DFT results

formula	space group	case	theory	remark	¹⁴N HFC principal value Aii (lowest in magnitude) [MHz]	¹⁴N A-tensor eigenvalue of intermediate magnitude [MHz]	largest-magnitude principal value of the ¹⁴N hyperfine tensor [MHz]	core contribution to A_iso(¹⁴N) [MHz]
Si2N2O (disilicon dinitride oxide)	Cmc21	silicon-site boron, charge 0, spin 1/2, about C1 symmetry, nucleus: N with 3 Si at 1.71 to 1.75 Å, 2.83 Å from the atom with the most spin	HSE06	-	1.68	1.78	7.25	-1.68
wurtzite AlN	P63mc	Cl on N's site, charge -1, spin 1/2, about Cs symmetry, nucleus: N with 4 Al at 1.87 to 1.92 Å, 3.65 Å from the atom with the most spin, mean of 2 alike	HSE06	-	13.1	13.1	16.6	-0.80
β-trisilicon tetranitride	-	nitrogen-site antimony, charge +1, spin 1/2, on the N site with 3 Si at a mean 1.74 Å, about Cs symmetry, nucleus: N with 3 Si at 1.68 to 1.73 Å, 3.57 Å from the atom with the most spin	HSE06	this charge is never the stable one	7.56	7.66	10.7	-0.71
BN (boron nitride)	F-43m	boron–nitrogen divacancy (Va_B–Va_N), charge -1, spin 1/2, about Cs symmetry, nucleus: N with 4 B at 1.56 to 1.59 Å, 2.44 Å from the atom with the most spin	HSE06	-	4.85	4.93	11.9	-2.10
wurtzite GaN	P63mc	vacancy of Ga, charge 0, spin 3/2, about C3v symmetry, nucleus: N with 4 Ga at 1.94 to 1.96 Å, 3.03 Å from the atom with the most spin, mean of 9 alike	HSE06	-	0.22	0.23	2.06	-0.58